First-principles data

orthorhombic YF3 (Pnma), Br on F's site, on the 4c site with 3 Y + 8 F neighbours at a mean 2.63 Å / HSE06 hybrid DFT / nearest-neighbour Br–F distance, charge state +4 1.81 angstrom / displacement of Br from the lattice site in charge state +4 1.26 angstrom / nearest-neighbour Br–F distance, charge state +2 1.93 angstrom / displacement of Br from the lattice site in charge state +2 0.64 angstrom / nearest-neighbour Br–F distance, charge state +1 2.64 angstrom / displacement of Br from the lattice site in charge state +1 0.22 angstrom